{"formula": "Zr5GaSn2(1 0 1) slab", "sg": "I4/mcm", "case": "thickness t = 12.2 Å", "xc": "hybrid DFT (HSE06)", "density of states within about 0.2 eV of the Fermi level [states/eV per atom]": 0.663}